Calculated properties

compound, symmetry, system, theory, remark, result
CdGaAlTe4, "I-4, #82", -, HSE06, -, magnetization M 0.00 Bohr magnetons per atom
InSn, P213, -, r²SCAN, -, crystal density 6.94 g/cm^3; atomisation energy per atom 2.73 eV/atom; electronic density of states at the Fermi level N(E_F) 0.542 per eV per atom
MgPdS2Cl2, "P-3m1, #164", temperature: 300, "Boltzmann equation in PET-MAD, on a structure that the potential relaxed and DFT didn't", -, "κ_C/(κ_P + κ_C) at 300 K (phonon BTE, ML potential) 0.0 %; relative contribution of four-phonon processes to the scattering of heat-carrying modes at 300 K, from the Boltzmann transport equation with a machine-learned potential 9 %; mean free path above which phonons carry half of the heat at 300 K (Boltzmann transport, machine-learned potential) 116.2 nm"
YPaPt4, "P4/mmm, #123", -, r²SCAN, -, crystal density 15.63 g/cm^3; energy above the lowest-energy combination of other phases 11 meV atom⁻¹; atomisation energy per atom 6.73 eV/atom; electronic density of states at the Fermi level N(E_F) 0.37 per eV per atom
CsBi2ClF6, "Pnnm, #58", -, HSE06, -, calculated band-gap energy 5.60 eV
Tl2HgSiTe4, "I-42m, #121", -, r2SCAN+rVV10, -, magnetization M 0.00 Bohr magnetons per atom
ThIrC, "P4_2/mmc, #131", -, PBE, -, V/N 18.4 Å3/atom
Mg3Zn2O5, "I4/mmm, #139", -, an optimally tuned hybrid (PBE-based), -, tuned SR EXX fraction 32.3 %; position variance ⟨r²⟩ − ⟨r⟩² of the tuning Wannier function 0.90 Å²
PbTaS2, "P6_3/mmc, #194", -, PBEsol, -, smallest principal value of the phonon-limited resistivity tensor at 300 K 14.34 μΩ-cm; ρ_max/ρ_min over crystal directions 2.95; ρ_ph(77 K) from Ziman's resistivity formula 3.43 μΩ-cm; temperature coefficient of the phonon-limited resistivity at 300 K 0.36 % per K; electron momentum relaxation time at 300 K (Drude model) 12.9 fs; Drude plasma frequency ω_p from PBEsol 4.54 eV
TiReTc, P-3m1, -, "r2SCAN, for the best-conducting or the mean polarisation", above a zero of ε1 at 0.65 eV that is too damped to count, lowest plasmon energy for the most conductive or the average polarisation 10.91 eV
NaAlSi2C3, "P6_3/mmc, #194", -, HSE06, -, calculated direct band gap 3.67 eV
antiperovskite Mg3AsN, "Pm-3m, #221", -, r²SCAN, -, E_f -0.88 eV/atom